cubic CoRuZnGe [No. 216], Ru-99 Moessbauer spectrometry by DFT-r2SCAN → ruthenium isomer shift referenced to metallic ruthenium -0.51 mm/s, Mössbauer quadrupole coupling of ruthenium 0.00 mm/s
monoclinic Mn2NbV3O12 [No. 6] by r²SCAN+U → Weiss temperature 47 K